Calculations on Ag3Cu2Pd2 (Cm) with PET-OMAD-S (machine-learned potential) yield a volume of 14.5 Å³/atom.